{"formula": "Ni2YLaGe4", "sg": "#38", "xc": "PBEsol", "N(E) within ~0.2 eV of EF [states/eV per atom]": 0.441}
{"formula": "YbSb2O4I", "sg": "#123", "xc": "SCAN", "N(E) within ~0.2 eV of EF [states/eV per atom]": 0.315}
{"formula": "ZnAu2Nb", "sg": "#225", "case": "cell parameters taken from NbRh2Zn", "xc": "vdW-DF2", "N(E) within ~0.2 eV of EF [states/eV per atom]": 0.628, "mean magnitude of the group velocity on the Fermi surface [10⁵ m/s]": 4.194}
{"formula": "WTa2S4Se2", "sg": "P-6m2", "case": "-3% biaxial strain in the (0001) plane", "xc": "r2SCAN+D3(BJ)", "N(E) within ~0.2 eV of EF [states/eV per atom]": 0.515, "E_strain [meV atom⁻¹]": 31.41, "mean in-plane stress σ∥ (positive = tensile) [GPa]": -8.587}
{"formula": "Al3Cu2CoZrScLi", "sg": "#6", "xc": "BEEF-vdW", "N(E) within ~0.2 eV of EF [states/eV per atom]": 0.772}
{"formula": "PbTi4SiN2", "sg": "#187", "xc": "WC", "N(E) within ~0.2 eV of EF [states/eV per atom]": 0.683}
{"formula": "Pt3Hf2", "sg": "#63", "case": "cell parameters taken from Ti2Pt3", "xc": "SOGGA", "N(E) within ~0.2 eV of EF [states/eV per atom]": 0.454}
{"formula": "hcp aluminium", "sg": "#194", "xc": "GW (G0W0 from PBEsol)", "N(E) within ~0.2 eV of EF [states/eV per atom]": 0.410, "mean magnitude of the group velocity on the Fermi surface [10⁵ m/s]": 14.74}
{"formula": "PbInTi4N2", "sg": "#187", "case": "cell parameters taken from Ti4InGeN2", "xc": "r2SCAN+rVV10", "N(E) within ~0.2 eV of EF [states/eV per atom]": 0.635}
{"formula": "ZnMgBa2N", "sg": "#123", "xc": "PBEsol", "N(E) within ~0.2 eV of EF [states/eV per atom]": 0.640, "GH [GPa]": 23.76, "Hill-averaged Young's modulus [GPa]": 59.49, "stiffness matrix element C11 [GPa]": 76.16, "stiffness matrix element C12 [GPa]": 15.59, "stiffness matrix element C13 [GPa]": 20.68}
{"formula": "Heusler Zn2AgAu", "xc": "r2SCAN", "N(E) within ~0.2 eV of EF [states/eV per atom]": 0.228, "mean magnitude of the group velocity on the Fermi surface [10⁵ m/s]": 14.88, "GH [GPa]": 26.04, "Hill-averaged Young's modulus [GPa]": 72.92, "stiffness matrix element C11 [GPa]": 130.5, "stiffness matrix element C12 [GPa]": 117.6}
{"formula": "Cu8Ag", "sg": "#148", "xc": "r2SCAN", "remark": "doubtful", "N(E) within ~0.2 eV of EF [states/eV per atom]": 0.286}
{"formula": "LuN2", "sg": "Fm-3m", "case": "on the lattice of NpN2", "xc": "PBEsol+SOC", "N(E) within ~0.2 eV of EF [states/eV per atom]": 1.208}
{"formula": "CrB-type niobium monoboride", "xc": "LDA", "N(E) within ~0.2 eV of EF [states/eV per atom]": 0.246, "mean magnitude of the group velocity on the Fermi surface [10⁵ m/s]": 5.840}
{"formula": "ZnNi2Si2", "sg": "#12", "xc": "HSE06", "N(E) within ~0.2 eV of EF [states/eV per atom]": 0.244}
{"formula": "BaCrF6", "sg": "Fm-3m", "xc": "r2SCAN", "remark": "doubtful: the run may have ended in a false, metastable or unconverged electronic or spin state", "N(E) within ~0.2 eV of EF [states/eV per atom]": 1.008, "near-EF spin polarization [%]": 100}
{"formula": "AlAgOSe", "sg": "#129", "xc": "OFR2", "N(E) within ~0.2 eV of EF [states/eV per atom]": 0.161}
{"formula": "FeRh4La2As3", "sg": "#115", "xc": "HSE03", "N(E) within ~0.2 eV of EF [states/eV per atom]": 0.379, "near-EF spin polarization [%]": -37.65, "highest spin magnetic moment among all atomic sites [μ_B]": 3.349}
{"formula": "KYNb2O6", "sg": "I-42m", "case": "on the lattice of KLaNb2O6", "xc": "vdW-DF-C09", "N(E) within ~0.2 eV of EF [states/eV per atom]": 0.387}
{"formula": "LaCuO3", "sg": "Pm-3m", "case": "at 8 GPa", "xc": "vdW-DF3-opt2", "N(E) within ~0.2 eV of EF [states/eV per atom]": 0.216}
{"formula": "IrCr2", "sg": "#63", "xc": "SCAN", "remark": "doubtful: the average over energy may be far from the value at the Fermi level itself, and can even change the other way", "N(E) within ~0.2 eV of EF [states/eV per atom]": 1.041}
{"formula": "Ga2InN2Sb", "sg": "#156", "xc": "r2SCAN+rVV10", "N(E) within ~0.2 eV of EF [states/eV per atom]": 0.175}
{"formula": "Ga3Ir5", "sg": "#65", "xc": "optB88-vdW", "N(E) within ~0.2 eV of EF [states/eV per atom]": 0.718}
{"formula": "Ag2NaGeSi", "sg": "#107", "xc": "PBEsol+SOC", "N(E) within ~0.2 eV of EF [states/eV per atom]": 0.415}